We ran DD-r²SCAN on Ir on Hf's site in monoclinic HfO2 in P21/c (net spin 1 μB at charge -2 and 0 μB at charge -3) (remark: one charge is never the lowest (negative U); such values missed their lab check) and found that its vertical photoluminescence energy for electron capture at charge -2 is 0.81 eV and its vertical electron photoionization energy of the defect in charge state -3 is 2.86 eV.

When a Te substitutional on O in baddeleyite (zirconia) (O sublattice position coordinated by 3 Zr atoms, mean separation 2.09 Å, total spin magnetization 0 μB (charge state +2), 1 μB (charge state +1), metastable state of the +1 defect) is calculated with HISS (remark: it has rearranged away from the named sites; one charge is never the lowest (negative U); the host also self-traps holes; such values missed their lab check), the classical (Franck-Condon) emission energy for radiative hole capture at charge +1 is 2.22 eV and the E_abs for hole photoemission to the valence band from q = +2 (vertical) is 5.62 eV.

We ran DD-r²SCAN on Pt on Si's site next to interstitial Na in diamond cubic Si in Fd-3m (net spin 1 μB at charge 0 and 0 μB at charge -1) (remark: the spin is unsure; such values missed their lab check) and found that its vertical photoluminescence energy for electron capture at charge 0 is 0.13 eV, its vertical electron photoionization energy of the defect in charge state -1 is 0.39 eV, its classical (Franck-Condon) emission energy for radiative hole capture at charge -1 is 0.76 eV and its E_abs for hole photoemission to the valence band from q = 0 (vertical) is 1.02 eV.

We ran DD-r²SCAN on a N interstitial in monoclinic gallium oxide (μ_tot(q = +2) = 1 μB, μ_tot(q = +1) = 2 μB, q = +2 in a metastable atomic configuration) (remark: the host also self-traps holes; such values missed their lab check) and found that its classical (Franck-Condon) emission energy for radiative hole capture at charge +1 is 0.13 eV and its E_abs for hole photoemission to the valence band from q = +2 (vertical) is 3.76 eV.